Computed values

ScInAl2N4 in P2/m was studied in optB88-vdW (remark: doubtful: it includes the strain energy of another functional's geometry), where its enthalpy of formation equals -1.3 eV/atom.